| Crystal | Space group | System | Method | Remark | Result |
|---|---|---|---|---|---|
| cubic LaNiBi | F-43m | +2.4% shear strain between [001] and [110] | DFT-LDA | - | energy relative to the unstrained cell 1.256 meV/atom; shear stress 0.703 GPa |
| orthorhombic SnS | Pnma | +1.2% uniaxial strain along [001] | CHGNet 0.3.0 (machine-learned potential) | doubtful: it relaxed to a cell whose proportions differ from the given one's by over 8% | energy relative to the unstrained cell 0.086 meV/atom; uniaxial stress, positive in tension 0.098 GPa |
| Zr3TiO8 | P-43m | +1.6% biaxial strain in the (001) plane, other dimensions held | r2SCAN meta-GGA | - | energy relative to the unstrained cell 8.991 meV/atom; mean in-plane stress, positive in tension 7.919 GPa |
| rutile SnO2 | - | +0.75% biaxial strain in the (100) plane | rigid-ion Morse (force field) | - | energy relative to the unstrained cell 1.347 meV/atom; mean in-plane stress, positive in tension 2.392 GPa |
| hcp Ru | P63/mmc | +3% uniaxial strain along [11-20], other dimensions held | GFN1-xTB (tight binding) | - | energy relative to the unstrained cell 15.18 meV/atom; uniaxial stress, positive in tension 10.28 GPa |
| trigonal ZrSnPtS6 | P3m1 | +2.25% shear strain between [1-100] and [0001] | optPBE-vdW | - | energy relative to the unstrained cell 0.297 meV/atom; shear stress 0.176 GPa |
| MgV2O6 | C2/m | -3.6% uniaxial strain along [100] | r2SCAN meta-GGA | doubtful: a label or description may not fit the structure that was computed | energy relative to the unstrained cell 1.675 meV/atom; uniaxial stress, positive in tension -1.536 GPa |
| trigonal WMo3Se4Te4 | P3m1 | +3.38% shear strain between [1-100] and [11-20] | SevenNet-l3i5+D3(BJ) (machine-learned potential) | - | energy relative to the unstrained cell 2.233 meV/atom; shear stress 0.957 GPa |
| tetragonal CsRb2KH4 | P4/mmm | -4.5% biaxial strain in the (001) plane | PET-OMat-S (machine-learned potential) | - | energy relative to the unstrained cell 11.42 meV/atom; mean in-plane stress, positive in tension -1.614 GPa |
| AuCd-type MoPt | - | +2.4% shear strain between [010] and [001] | MEAM (force field) | - | energy relative to the unstrained cell 1.367 meV/atom; shear stress 1.253 GPa |
| tetragonal K2CdSnS4 | I-42m | +1.5% biaxial strain in the (110) plane | PET-MAD-S 1.6 (machine-learned potential) | - | energy relative to the unstrained cell 2.162 meV/atom; mean in-plane stress, positive in tension 0.893 GPa |
| orthorhombic CdZn3S4 | Amm2 | +0.8% biaxial strain in the (001) plane | DFT (PBEsol) | - | energy relative to the unstrained cell 0.631 meV/atom; mean in-plane stress, positive in tension 0.612 GPa |
| monoclinic Ca2Ti2SnSiO10 | C2 | +2.25% biaxial strain in the (010) plane | r2SCAN meta-GGA | - | energy relative to the unstrained cell 7.417 meV/atom; mean in-plane stress, positive in tension 4.109 GPa |
| Zr3MnO | Pm-3m | -2% uniaxial strain along [110] | CHGNet 0.3.0 (machine-learned potential) | - | energy relative to the unstrained cell 2.041 meV/atom; uniaxial stress, positive in tension -1.863 GPa |
| wolframite-type NiMoO4 | P2/c | +2.4% uniaxial strain along [100], other dimensions held | PET-OMat-S (machine-learned potential) | not the ground state | energy relative to the unstrained cell 4.042 meV/atom; uniaxial stress, positive in tension 4.838 GPa |
| orthorhombic Bi2WO6 | Aea2 | -1.5% uniaxial strain along [010] | r2SCAN+SOC | - | energy relative to the unstrained cell 0.775 meV/atom; uniaxial stress, positive in tension -1.197 GPa |
| orthorhombic Pd3Cu5 | Cmmm | +0.8% uniaxial strain along [001] | SevenNet-0 (machine-learned potential) | - | energy relative to the unstrained cell 0.214 meV/atom; uniaxial stress, positive in tension 0.643 GPa |
| SbSeCl | C2/m | +3% biaxial strain in the (100) plane | r2SCAN+rVV10 | - | energy relative to the unstrained cell 6.972 meV/atom; mean in-plane stress, positive in tension 1.302 GPa |
| orthorhombic Sb2Se3 | Pnma | +1% uniaxial strain along [001] | r2SCAN+D3(BJ) | - | energy relative to the unstrained cell 0.272 meV/atom; uniaxial stress, positive in tension 0.315 GPa |
| rocksalt CdS | Fm-3m | +2% biaxial strain in the (001) plane, other dimensions held | DFT (PBEsol) | - | energy relative to the unstrained cell 8.483 meV/atom; mean in-plane stress, positive in tension 3.460 GPa |
| rhombohedral CdAlSbSe | R3m | -3.6% biaxial strain in the (0001) plane, other dimensions held | DFT (PBEsol) | - | energy relative to the unstrained cell 31.64 meV/atom; mean in-plane stress, positive in tension -5.170 GPa |
| monoclinic Hf2GeS4Se2 | Cm | -1.5% uniaxial strain along [010] | SevenNet-0+D3(BJ) (machine-learned potential) | - | energy relative to the unstrained cell 1.468 meV/atom; uniaxial stress, positive in tension -1.447 GPa |
| tetragonal InO | I4/mmm | +2% biaxial strain in the (001) plane, other dimensions held | DFT (PBEsol) | - | energy relative to the unstrained cell 8.967 meV/atom; mean in-plane stress, positive in tension 3.950 GPa |
| rhombohedral KNbO3 | R3m | +3% shear strain between [11-20] and [1-100] | DFT (PBEsol) | - | energy relative to the unstrained cell 2.568 meV/atom; shear stress 2.141 GPa |
| TiSnO4 | I-4m2 | +4.5% biaxial strain in the (001) plane | mBEEF | - | energy relative to the unstrained cell 39.19 meV/atom; mean in-plane stress, positive in tension 11.00 GPa |
| orthorhombic MgCd5Te6 | C222 | +3% shear strain between [010] and [001] | SevenNet-l3i5 (machine-learned potential) | - | energy relative to the unstrained cell 1.643 meV/atom; shear stress 0.488 GPa |
| normal spinel MgAl2O4 | - | +2% uniaxial strain along [110], other dimensions held | rigid-ion Morse (force field) | - | energy relative to the unstrained cell 3.927 meV/atom; uniaxial stress, positive in tension 6.578 GPa |
| tetragonal GeSi2 | I41/amd | +2.4% biaxial strain in the (001) plane, other dimensions held | r2SCAN meta-GGA | - | energy relative to the unstrained cell 14.84 meV/atom; mean in-plane stress, positive in tension 4.588 GPa |
| tetragonal Nb5Ru | P4/mmm | +1.6% uniaxial strain along [100], other dimensions held | PET-OMat-S (machine-learned potential) | - | energy relative to the unstrained cell 3.742 meV/atom; uniaxial stress, positive in tension 4.221 GPa |
| PbCdSn2Se4 | P2/m | +0.75% uniaxial strain along [100] | r2SCAN+SOC | - | energy relative to the unstrained cell 0.252 meV/atom; uniaxial stress, positive in tension 0.400 GPa |
| monoclinic SiGeO4 | Cc | +1.6% biaxial strain in the (001) plane, other dimensions held | DFT (PBEsol) | - | energy relative to the unstrained cell 1.643 meV/atom; mean in-plane stress, positive in tension 1.037 GPa |
| orthorhombic PbO | Imm2 | +1.6% biaxial strain in the (001) plane | TPSS | - | energy relative to the unstrained cell 2.232 meV/atom; mean in-plane stress, positive in tension 1.082 GPa |